DFT results

the decomposition of surface-bound AlHCl2 to surface-bound AlCl2 and hydrogen adatom on Ir(111) was studied in harmonic transition-state theory on RPBE//rev-vdW-DF2 (remark: a bond is so stretched that an adsorbate may be little more than its pieces), where its log10 k$_{fwd}$ (s⁻¹) at 200 °C equals 11.8, its log10 k$_{fwd}$ (s⁻¹) at 300 °C equals 12.1 and its log10 k$_{fwd}$ (s⁻¹) at 400 °C equals 12.3. Within DFT-r2SCAN, oxygen at the coincidence interface joining the (111) face of copper to the tantalum-terminated (0001) face of trigonal Ta$_2$N (one solute atom per 0.72 nm², matched at 13:9 surface cells, rotated by 13.9°, Ta2N strained by -1.2% and -1.2%) (remark: not checked against measurements; an idealized interface, with no sites tried inside the Ta2N) is found to have a ΔE$_{seg}$ for the lowest-energy segregation site, bulk Cu interstitial reference (negative = attractive) of -2.54 eV. Within PBE0-D3(BJ)//ωB97X-D3(BJ), the gas-phase dissociation SiCl2(NHtBu) → SiCl2 + NHtBu (remark: not checked against measurements) is found to have a BDE(0 K) of 2.63 eV. the vapor-phase oxidative addition (OA) step RhCl(PF3)2 + SiH2Cl2 → RhH(SiHCl2)Cl(PF3)2 was studied in ωB97X-D3(BJ), where its Hirshfeld partial charge on the Rh atom of the first reactant equals 0.13 e, its bond distance d(Si–H) (reactant 2, reacting bond) equals 1.47 Å, its Mayer bond order of the second reactant's reacting silicon–hydrogen bond equals 0.94 and its Hirshfeld atomic charge q(Si) in the second reactant equals 0.35 e. Within DFT-r2SCAN, an O atom (bonded to 3 In and 1 Zn at 2.06 to 2.41 Å) in amorphous form of InGaZnO$_4$ (defect-free, quenched sample 1) (remark: such values missed their lab check; a learned potential made the glass; the sign means little, as η is near 1) is found to have an electric quadrupole coupling constant C_Q of the O-17 nucleus of -2.09 MHz and a η$_Q$ of 0.98. the aqueous cleavage of the In-O bond of [In(OH)3-OSi(OH)3]⁻ (a cluster model of a silicate of In) by H2O2 (keeping its O-O bond) (3 further explicit waters, etchant at 1 mol/L, an alternative to the lowest path found, a path on which the metal first binds the new group) was studied in ωB97M-V/C-PCM//B3LYP-D4 (remark: this method missed its lab check; the metal has fewer neighbors than in many solids, so may react far more easily than its film; the metal may hold too few waters; ωB97M-V's barriers on metals are below measured ones; forms with a further bridge, which can be much lower, were left out), where its Gibbs free energy of activation ΔG‡ at 25 °C for the greatest climb from the reactants or any previously reached minimum equals 45.7 kJ mol⁻¹. the gas-phase ion-pair formation e⁻ + Mo(cod)(CO)2 → Mo(CO)2⁻ + cod⁺ + e⁻ (cod: 1,5-cyclooctadiene) was studied in PBE0-D3(BJ)//ωB97X-D3(BJ) (remark: not checked against measurements), where its E$_{th}$ (thermochemical, 0 K) equals 10.06 eV. The reaction Et2S → C2H5S* + C2H5* (Et2S = diethyl sulfide) on pristine (100) surface of TiN (1.16 nm² cell) was studied in r²SCAN+rVV10, where its Bader atomic charge of the C atom taking part in the reaction, at the transition state equals -0.10 e and its Bader atomic charge of the S atom taking part in the reaction, at the transition state equals -0.41 e. Within r²SCAN+rVV10//rev-vdW-DF2, the reaction SiBr3I* → SiBr2I* + Br* on Si-terminated NbSi2(10-12) (remark: not checked against measurements) is found to have a surface reaction energy ΔE, each adsorbate in its own cell of -1.56 eV. wz-AlN:Sr,Ti with 8.33% Sr and 8.33% Ti as percentages of all cation sites (stress-free, one quasi-random Al40Sr4Ti4N48 cell) was studied in DFT-HSE06 (remark: the same calculation in r2SCAN+rVV10 missed its lab check), where its ε$_{xx}$^∞ (x ⊥ c) equals 4.62 and its electronic contribution-only relative permittivity ε$_∞$,33, 3 ∥ c equals 4.85. Within r²SCAN+rVV10, one adsorbed W atom on an Mo(110) substrate (remark: this method missed its lab check on metal adatoms) is found to have an adsorption energy relative to the free atom (negative = bound) of -6.472 eV. A Zn atom (bonded to 4 O; 3.44 Å from the defect) at an O vacancy holding one H (charge -1; as H on metal; the missing O was bonded to 2 In and 2 Zn; nearest metals In at 1.6 Å, In at 1.9 Å, In at 2.5 Å, Zn at 2.5 Å and Zn at 2.8 Å) in amorphous In-Ga-Zn oxide (In:Ga:Zn = 5:1:6) was studied in LAK on r²SCAN geometries (remark: such values missed their lab check; a learned potential made the glass; it may ionize in a larger cell; metals trap two of the electrons, and in HSE06 such forms are almost never as stable as charge +1; includes a lasting rearrangement of the glass; the sign means little, as η is near 1), where its zinc-67 quadrupolar coupling C_Q equals 14.7 MHz. Within DFT-r2SCAN, an O vacancy near the interface of amorphous HfO2 on amorphous In2O3 (1.0 Å into the amorphous HfO2 from interface 1, total charge 0, reaction: the O vacancy + H2 → 2 H on its cations) (remark: one path at one site in one model; an end point may not be fully relaxed; may include a change elsewhere in the stack; not checked against measurements) is found to have an initial-state energy relative to the isolated neutral site and gas-phase H$_2$ of 1.05 eV. A silver-on-cobalt substitution ($\mathrm{Ag_{Co}}$) in cobalt disilicide (Fm$\bar{3}$m) was studied in DFT-PBEsol (remark: not checked against measurements), where its E$_f$ − E$_f$,min for Ag sites, Co-rich limit bounded by zero native defect formation energy equals 0.00 eV, its E$_f$ − E$_f$,min for Ag sites, Si-rich limit bounded by zero native defect formation energy equals 0.00 eV and its formation energy relative to the most stable Ag site, at the midpoint of the chemical potential range equals 0.00 eV. The ligand transfer O* + SF4 → O-SF3* + F*, which hands F to a top Co atom (originally bonded to 5 O) on unpassivated CoO(100) surface (1.42 nm² cell) was studied in RPBE//r²SCAN+rVV10 (remark: not checked against measurements; a higher saddle may lie on the way), where its saddle-point energy relative to the separated reactants equals 0.20 eV and its reverse reaction barrier equals 0.52 eV. the reaction Al(CH3CH(CH2)CH3)2* + CoCl2* → Al(CH3CH(CH2)CH3)2Cl* + CoCl* on Al/Co-terminated CoAl(110) was studied in rev-vdW-DF2 (remark: this method missed its lab check; the program warned about an electronic state; the barrier may be too low, as DFT didn't follow the whole path), where its activation barrier with respect to the separately adsorbed reactants equals 0.41 eV. Within PBE0-D3(BJ)/SMD//B3LYP-D4 with no outer waters, the aqueous equilibrium [Ca(H2O)9]²⁺ + Cl⁻ ⇌ [CaCl(H2O)6]⁺ + 3 H2O (remark: the same calculation in ωB97M-V/SMD missed its lab check; the method's mean absolute error on like measurements is 8.8 log units) is found to have a common logarithm of the equilibrium binding constant at 25 °C of 8.7. Within B2GP-PLYP-D3(BJ)//ωB97X-D3(BJ), the gas-phase dissociative electron attachment e⁻ + BeMe2 → BeMe⁻ + CH3 (remark: not checked against measurements) is found to have an E$_{th}$ (thermochemical, 0 K) of 3.41 eV. The reaction La* + 3 F* + HI(g) → La vacancy + LaF2I(g) + HF(g) at a top La atom (originally bonded to 9 F) on (0001) facet of LaF$_3$ (1.33 nm² cell) was studied in HSE06-D3(BJ)//r²SCAN+rVV10 (remark: r2SCAN+rVV10 missed its lab check on which materials etch), where its ΔE$_{rxn}$ per atom removed (overall reaction) equals 5.75 eV. A copper interstitial defect ($\mathrm{Cu_{i}}$) in c-silicon (net spin 0 μB at charge +1 and 1 μB at charge 0) was studied in DFT-r2SCAN (remark: depends on the cell's size; such values missed their lab check), where its Franck–Condon relaxation energy in charge state +1 after a vertical transition from charge state 0 equals 0.01 eV, its S$_{HR}$ in charge state +1, from the geometry of charge state 0 equals 0.22, its ħΩ (charge +1, +1/0 configuration coordinate) equals 37 meV, its Franck–Condon relaxation energy in charge state 0 after a vertical transition from charge state +1 equals 0.01 eV, its S$_{HR}$ in charge state 0, from the geometry of charge state +1 equals 0.21 and its ħΩ (charge 0, +1/0 configuration coordinate) equals 36 meV. An O atom (bonded to 2 In and 1 Ga; 2.81 Å from the defect) at an O vacancy holding one H (charge +1; as H on metal; the missing O was bonded to 2 In and 1 Ga; nearest metals In at 2.0 Å, In at 2.1 Å, Ga at 3.0 Å, In at 3.3 Å and Zn at 3.3 Å) in amorphous multicomponent oxide with In, Ga and Zn cations in a mole ratio of 1:2:1 was studied in DFT-r2SCAN (remark: not checked against measurements; a learned potential made the glass; without the cell's charged background, about 0.2 eV higher per unit of positive charge; with the core hole its sign may differ), where its ΔE$_B$(O 1s, initial state) with respect to the pristine-film O average equals 0.47 eV and its initial-state contribution to the O 1s binding energy shift, referenced to the same atom with no defect present equals 0.07 eV. Within HSE06 on r²SCAN+rVV10 geometries, α-PbO$_2$-type TiO$_2$ with 1 Y and 1 V both substituting for Ti per 8 formula units (lowest arrangement found, stress-free, space group P1) (remark: not checked against measurements; the α-PbO2-type cell is partly reconstructed; the α-PbO2-type cell's phonons weren't tested) is found to have a theoretical band gap of 3.73 eV. The etch step (*O)3SiH + HF(g) → (*O)2SiHF + *OH (HF breaking the Si-O back bond) on α-cristobalite SiO2(101) with 4.9 Si-H per nm² (1.63 nm² cell) was studied in RPBE//r²SCAN+rVV10 (remark: not checked against measurements), where its E$_{ads}$ = E(surface + reactant) − E(surface) − E(reactant) equals -0.04 eV, its energy change on forming the product from the separated reactants equals 0.51 eV and its reaction energy at the most favourable site found (product relative to separated reactants) equals -0.07 eV. Within r²SCAN+rVV10, O-vacancy defect near the interface of an amorphous SiO$_2$ film on amorphous InGaZnO$_4$ (5.9 Å into the amorphous SiO2 from interface 2, total charge 0, reaction: Si-Si + HF → Si-F + H-Si) (remark: one path at one site in one model; may include a change elsewhere in the stack; not checked against measurements) is found to have an E$_a$,rev of 2.08 eV.